DFT results

Al3 Nb1 Pt12 in P4/mmm, No. 123, indium replacing aluminum (In_{Al}) (site 2 of 2), 1/6 substitution
functional: r2SCAN
D(E) averaged from about 0.4 eV below to about 0.4 eV above E_F: 0.447 states/eV per atom

LaY2Ni9 in C2/m
functional: HSE06
D(E) averaged from about 0.4 eV below to about 0.4 eV above E_F: 0.551 states/eV per atom

Y3Pt4Ge4 in C2/m, neutral Pt vacancy, 33-atom cell
functional: vdW-DF2
D(E) averaged from about 0.4 eV below to about 0.4 eV above E_F: 0.455 states/eV per atom

Sr2Au2Al in Fdd2, neutral Al-on-Au antisite, 30-atom cell
functional: HSE12s
D(E) averaged from about 0.4 eV below to about 0.4 eV above E_F: 0.491 states/eV per atom